Computed values

- CaBa2O2I2 [I4/mmm]: DFT-HSE06 theoretical band gap Eg 4.40 eV
- Ru7Nb9O32 [Fmm2]: DFT-r2SCAN E_f -2.22 eV atom⁻¹
- SnGe17As2 [R3m]: r2SCAN+rVV10, with faces that a learned potential relaxed and DFT didn't formation energy of a 5 nm nanoparticle from MLIP-relaxed slabs (no DFT relaxation) 0.146 eV atom⁻¹
- titanium nitride Ti6N7 [R-3m], non-spin-polarized: DFT-r2SCAN density 5.18 g cm⁻³, energy of cohesion 6.42 eV atom⁻¹, N(EF) 0.402 per eV per atom
- HgPt4Te3 [P-3m1]: DFT-r2SCAN net spin moment 0.00 Bohr magnetons per atom
- TaZrScKN4 [R3m]: DFT-r2SCAN E_f -1.52 eV atom⁻¹
- neodymium tantalate [P2_1/c], (100) face: DFT-r2SCAN surface formation energy 1.01 J/m2
- Li4Ge [I4/m]: r2SCAN+rVV10 net spin moment 0.00 Bohr magnetons per atom
- lead cadmium sulfide Pb2CdS3 [P3m1]: r2SCAN+rVV10 net spin moment 0.00 Bohr magnetons per atom
- zirconium iron antimonide Zr3FeSb3 [Cmc2_1]: DFT-r2SCAN volume 21.6 Å³/atom
- W6PoSe5S6 [C2/m]: DFT-r2SCAN electronic part of the relative permittivity at the r²SCAN level 11.62
- Y3NiPd intermetallic [P2/m]: DFT-r2SCAN net spin moment 0.05 Bohr magnetons per atom